DFT results

gaseous ZrCl3(NHMe)⁻, doublet, anion of: trichloro(methylamido)zirconium by ωB97X-D3(BJ) -> zero-point energy 1.523 eV
gaseous SnH2(CO)⁺, doublet, cation of: carbonyldihydridotin by ωB97X-D3(BJ) -> zero-point energy 0.532 eV, lowest harmonic wavenumber 196 cm-1, highest harmonic wavenumber 2351 cm-1
gaseous RuCp(SiH3)(CO), name: carbonyl(cyclopentadienyl)(silyl)ruthenium by ωB97X-D3(BJ) -> zero-point energy 3.240 eV
gaseous Hf(OMe)4(NCMe)⁻, doublet, anion of: (acetonitrile)tetramethoxohafnium by ωB97X-D3(BJ) -> zero-point energy 5.710 eV
gaseous Ag(O2CH)⁺, doublet, cation of: (formato)silver by ωB97X-D3(BJ) -> zero-point energy 0.578 eV, lowest harmonic wavenumber 121 cm-1, highest harmonic wavenumber 3180 cm-1
gaseous W(OMe)4, name: tetramethoxotungsten by ωB97X-D3(BJ) -> zero-point energy 4.608 eV
gaseous GeMe3(SiCl3)⁻, doublet, anion of: trimethyl(trichlorosilyl)germane by ωB97X-D3(BJ) -> zero-point energy 3.124 eV
gaseous ZnH(OEt)⁺, doublet, cation of: ethoxohydridozinc by ωB97X-D3(BJ) -> zero-point energy 1.984 eV